crystal  symmetry  functional  average volume per atom [Å^3/atom]
Hf5Te4  I4/m  MACE-MPA-0 (machine-learned potential)  24.6